At the RPBE//rev-vdW-DF2 level, CH3C(CH)CH3 on the (10-15) surface of ruthenium (remark: the same calculation in rev-vdW-DF2 missed its lab check) shows a ΔE_form (ref. CH4(g) and H2(g)) of 3.45 eV.

According to RPBE//rev-vdW-DF2, cyclo-C(CH3)CH2CHCHCHCH adsorbed on Mo(110) (remark: the same calculation in rev-vdW-DF2 missed its lab check) has a ΔE_form (ref. CH4(g) and H2(g)) of 7.27 eV.